Task: estimate the HSE06 + transition-state theory with a kT/h prefactor result for an O vacancy near the interface of amorphous HfO2 on amorphous SiO2 (1.2 Å into the amorphous HfO2 from interface 1, total charge 0, reaction: the O vacancy + H2 → 2 H on its cations) (remark: one path at one site in one model; the H2 is bound to the site; may include a change elsewhere in the stack; not checked against measurements).
Answer: log10 of the ZPE-corrected reverse rate constant in s⁻¹ at 125 °C -11.4 and log10 of the ZPE-corrected reverse rate constant in s⁻¹ at 400 °C -1.3

Task: estimate the HISS + transition-state theory with a kT/h prefactor result for regular O atom near the a-Al2O3/a-InGaZn4O7 interface (6.4 Å into the amorphous InGaZn4O7 from interface 1, total charge +1, reaction: O-H → H on another O, sought towards the channel's middle) (remark: one path at one site in one model; the products have a lower arrangement; not checked against measurements).
Answer: log10 of the ZPE-corrected reverse rate constant in s⁻¹ at 125 °C 9.7 and log10 of the ZPE-corrected reverse rate constant in s⁻¹ at 400 °C 11.2

Task: estimate the r²SCAN + transition-state theory with a kT/h prefactor result for an N dangling bond (backed by two Si) near the interface of nitrided SiO2 on Si0.75Ge0.25(110) strained to Si (0.3 Å into the amorphous SiO2 from interface 2, total charge 0, reaction: N• + H2 → N-H + H) (remark: one path at one site in one model; the released atom ends up bonded, not free; not checked against measurements).
Answer: log10 of the ZPE-corrected reverse rate constant in s⁻¹ at 125 °C -2.9 and log10 of the ZPE-corrected reverse rate constant in s⁻¹ at 400 °C 3.8

Task: estimate the r²SCAN + transition-state theory with a kT/h prefactor result for a Ge dangling bond with mixed back-bonding (two Si, one Ge) near SiO2-covered relaxed Si0.5Ge0.5(001) (0.9 Å into the Si0.5Ge0.5 from interface 1, total charge 0, reaction: Ge• + HF → Ge-F + H) (remark: one path at one site in one model; the released atom ends up bonded, not free; the products have a lower arrangement; not checked against measurements).
Answer: log10 of the ZPE-corrected reverse rate constant in s⁻¹ at 125 °C 2.2 and log10 of the ZPE-corrected reverse rate constant in s⁻¹ at 400 °C 6.8

Task: estimate the r²SCAN + transition-state theory with a kT/h prefactor result for trivalent Si center back-bonded to two Si atoms and one O atom near the interface of Si(001)/SiO2/HfO2 (0.5 Å into the Si from interface 4, the lower (001) face of Si against SiO2, total charge 0, reaction: Si-H + H2O → Si-OH + H2) (remark: one path at one site in one model; more than one step, with one saddle converged; the products have a lower arrangement; not checked against measurements).
Answer: log10 of the ZPE-corrected reverse rate constant in s⁻¹ at 125 °C -4.6 and log10 of the ZPE-corrected reverse rate constant in s⁻¹ at 400 °C 2.8

Q: What does r²SCAN + transition-state theory with a kT/h prefactor give for a silicon dangling bond back-bonded to one silicon and two germanium atoms near the interface of HfO2/SiO2 on Si0.75Ge0.25(001) biaxially strained to match silicon (0.6 Å into the Si0.75Ge0.25 from interface 4, the lower (001) face of Si0.75Ge0.25 against SiO2, total charge 0, reaction: Si-H → bare Si + H on a nearby anion) (remark: one path at one site in one model; the products have a lower arrangement; the same calculation in HSE06 missed its lab check)?
A: The log10 of the ZPE-corrected reverse rate constant in s⁻¹ at 125 °C is 8.5 and the log10 of the ZPE-corrected reverse rate constant in s⁻¹ at 400 °C is 10.5.

Task: estimate the r²SCAN+rVV10 + transition-state theory with a kT/h prefactor result for a Ga dangling bond (backed by two As and one O) near the interface of Al2O3 on cation-terminated In0.5Ga0.5As(001) (0.5 Å into the In0.5Ga0.5As from interface 2, the lower cation-terminated (001) face of In0.5Ga0.5As against Al2O3, total charge 0, reaction: Ga-H + H′2 → Ga-H′ + HH′) (remark: one path at one site in one model; not checked against measurements).
Answer: log10 of the ZPE-corrected reverse rate constant in s⁻¹ at 125 °C 4.5 and log10 of the ZPE-corrected reverse rate constant in s⁻¹ at 400 °C 8.2

Q: What does HISS + transition-state theory with a kT/h prefactor give for regular O atom near the a-Al2O3/a-InGaZnO4 interface (0.2 Å into the amorphous InGaZnO4 from interface 1, total charge +1, reaction: O-H → H on another O, sought towards the channel's middle) (remark: one path at one site in one model; not checked against measurements)?
A: The log10 of the ZPE-corrected reverse rate constant in s⁻¹ at 125 °C is 9.8 and the log10 of the ZPE-corrected reverse rate constant in s⁻¹ at 400 °C is 11.3.

Task: estimate the HSE06 + transition-state theory with a kT/h prefactor result for a Si dangling bond (backed by three Si, a model of the Pb1 centre) near the interface of SiO2 on a Si(001) substrate (model #3) (1.0 Å into the Si from interface 1, total charge +1, reaction: Si-H → bare Si + H in a nearby bond) (remark: one path at one site in one model; this method missed its lab check).
Answer: log10 of the ZPE-corrected reverse rate constant in s⁻¹ at 125 °C 7.1 and log10 of the ZPE-corrected reverse rate constant in s⁻¹ at 400 °C 9.7

Task: estimate the HISS + transition-state theory with a kT/h prefactor result for an O vacancy near the interface of GeO2 on Ge(001) (0.6 Å into the amorphous GeO2 from interface 1, total charge +1, reaction: among the atoms of Ge-H-Ge, a step that breaks Ge-H and forms Ge-Ge and O-H) (remark: one path at one site in one model; a more direct path may be much lower; an end point may not be fully relaxed; may include a change elsewhere in the stack; more than one step, with one saddle converged; the path dips below its end; the products have a lower arrangement; not checked against measurements).
Answer: log10 of the ZPE-corrected reverse rate constant in s⁻¹ at 125 °C 0.2 and log10 of the ZPE-corrected reverse rate constant in s⁻¹ at 400 °C 5.6

Q: What does HISS + transition-state theory with a kT/h prefactor give for regular O atom near the a-Al2O3/a-InGa3Zn2O8 interface (1.2 Å into the amorphous Al2O3 from interface 1, total charge +1, reaction: O-H → H on another O, sought towards the channel's middle) (remark: one path at one site in one model; the products have a lower arrangement; not checked against measurements)?
A: The log10 of the ZPE-corrected reverse rate constant in s⁻¹ at 125 °C is 1.1 and the log10 of the ZPE-corrected reverse rate constant in s⁻¹ at 400 °C is 6.2.

Q: What does HSE06 + transition-state theory with a kT/h prefactor give for host O atom near the interface of a-SiO2 on a-InGaZnO4 (model 2) (5.7 Å into the amorphous SiO2 from interface 2, total charge +1, reaction: O-H → H on another O, sought towards the channel's middle) (remark: one path at one site in one model; not checked against measurements)?
A: The log10 of the ZPE-corrected reverse rate constant in s⁻¹ at 125 °C is 9.9 and the log10 of the ZPE-corrected reverse rate constant in s⁻¹ at 400 °C is 11.4.

Q: What does HSE06 + transition-state theory with a kT/h prefactor give for an N-Si2 dangling bond near the polar Al0.25Ga0.75N/Si3N4 interfaces (3.3 Å into the amorphous Si3N4 from interface 1, the metal face, (0001), of Al0.25Ga0.75N against Si3N4, total charge 0, reaction: N• + H2 → N-H + H) (remark: one path at one site in one model; not checked against measurements)?
A: The log10 of the ZPE-corrected reverse rate constant in s⁻¹ at 125 °C is 3.8 and the log10 of the ZPE-corrected reverse rate constant in s⁻¹ at 400 °C is 7.7.

Q: What does HISS + transition-state theory with a kT/h prefactor give for a Ga dangling bond back-bonded to three N atoms near the interface of SiO2 on the polar faces of GaN (0.7 Å into the GaN from interface 1, the Ga face, (0001), of GaN against SiO2, total charge 0, reaction: Ga• + H2 → Ga-H + H) (remark: one path at one site in one model; the released atom ends up bonded, not free; more than one step, with one saddle converged; not checked against measurements)?
A: The log10 of the ZPE-corrected reverse rate constant in s⁻¹ at 125 °C is 5.2 and the log10 of the ZPE-corrected reverse rate constant in s⁻¹ at 400 °C is 8.6.

Q: What does RPBE + transition-state theory with a kT/h prefactor give for a Si dangling bond (backed by three Si, a centre of the Pb family) near the interface of Si(001)/Si4O5N2 system (0.9 Å into the Si from interface 1, total charge 0, reaction: Si• + H2 → Si-H + H) (remark: one path at one site in one model; the released atom ends up bonded, not free; the same calculation in HSE06 missed its lab check)?
A: The log10 of the ZPE-corrected reverse rate constant in s⁻¹ at 125 °C is 10.9 and the log10 of the ZPE-corrected reverse rate constant in s⁻¹ at 400 °C is 11.9.

Task: estimate the HISS + transition-state theory with a kT/h prefactor result for a near-interface Si dangling-bond defect backed by one N and two C at nitrided SiO2 on 4H-SiC(11-20) (0.6 Å into the 4H-SiC from interface 1, total charge 0, reaction: Si• + HF → Si-F + H) (remark: one path at one site in one model; the products have a lower arrangement; not checked against measurements).
Answer: log10 of the ZPE-corrected reverse rate constant in s⁻¹ at 125 °C -3.1 and log10 of the ZPE-corrected reverse rate constant in s⁻¹ at 400 °C 3.7

Task: estimate the r²SCAN+rVV10 + transition-state theory with a kT/h prefactor result for a near-interface Si dangling bond backed by three Si, Al2O3 on Si(001) (0.9 Å into the Si from interface 1, the upper (001) face of Si against Al2O3, total charge 0, reaction: Si• + HF → Si-F + H) (remark: one path at one site in one model; the released atom ends up bonded, not free; more than one step, with one saddle converged; not checked against measurements).
Answer: log10 of the ZPE-corrected reverse rate constant in s⁻¹ at 125 °C 8.8 and log10 of the ZPE-corrected reverse rate constant in s⁻¹ at 400 °C 10.7

Q: What does LC-ωPBE + transition-state theory with a kT/h prefactor give for a Ga dangling bond (backed by three N) near the interface of Al2O3 on Al0.25Ga0.75N(0001) (0.9 Å into the Al0.25Ga0.75N from interface 1, the Ga face, (0001), of Al0.25Ga0.75N against Al2O3, total charge 0, reaction: Ga• + HF → Ga-F + H) (remark: one path at one site in one model; the released atom ends up bonded, not free; not checked against measurements)?
A: The log10 of the ZPE-corrected reverse rate constant in s⁻¹ at 125 °C is 4.8 and the log10 of the ZPE-corrected reverse rate constant in s⁻¹ at 400 °C is 8.4.

Task: estimate the HSE06 + transition-state theory with a kT/h prefactor result for a near-interface Si dangling bond backed by three Si, Si2N2O on Si(001) (1.0 Å into the Si from interface 2, total charge -1, reaction: Si-H + H in a bond of the channel → bare Si + H2) (remark: one path at one site in one model; the bonds that change differ from those named; the products have a lower arrangement; this method missed its lab check).
Answer: log10 of the ZPE-corrected reverse rate constant in s⁻¹ at 125 °C 3.1 and log10 of the ZPE-corrected reverse rate constant in s⁻¹ at 400 °C 7.4